Simulation summary

- Ti2S3Se, sheet, +1% uniaxial strain along a shortest lattice vector: DFT-PBE (remark: doubtful) conduction band minimum below the vacuum level 5.91 eV
- In$_3$AlSb$_2$As$_2$ [C2, monoclinic]: DFT-r2SCAN volumetric mass density 5.273 g cm⁻³, average nearest-neighbour interatomic distance 2.596 Å, unit-cell edge length a 13.84 Å, unit-cell edge length b 6.235 Å, cell length c 6.227 Å, β (conventional cell) 116.3 degrees